First-principles data

BaScPt₂Ga₂ (P3̄m1, #164) was studied in r2SCAN, where its ΔHf equals -1.03 eV per atom. Cs₂Np₂(PO₄)F₇ (P2₁/c, #14) was studied in r2SCAN+U, where its ΔHf equals -3.45 eV per atom. Within r2SCAN+rVV10, Fr4FeGa3S8 (P1) is found to have a ΔHf of -1.16 eV per atom. Within r2SCAN+rVV10, K₂SeCl₄ (I4/mmm, #139) is found to have a ΔHf of -1.50 eV per atom. Yb₂CoIrO₆ (C2/m, #12) was studied in r2SCAN+U, where its ΔHf equals -2.24 eV per atom. ErHBr2 (R3m) was studied in r2SCAN+rVV10, where its ΔHf equals -1.75 eV per atom. Within r2SCAN, LiCeCuP₂ (P3m1, #156) is found to have a ΔHf of -0.99 eV per atom. Ra2GdNpO6 (Fm-3m) was studied in r2SCAN+U, where its ΔHf equals -3.37 eV per atom. Ra₂OsO₄ (I4/mmm, #139) was studied in r2SCAN, where its ΔHf equals -2.09 eV per atom. Within r2SCAN+U+rVV10, ZnNi₂O₃(O₂) (Pmmn, #59) is found to have a ΔHf of -0.73 eV per atom. Within r2SCAN, YGa₄ (Imma, #74) is found to have a ΔHf of -0.43 eV per atom. Ba₂Mg₃In (R3̄m, #166) was studied in r2SCAN, where its ΔHf equals -0.24 eV per atom.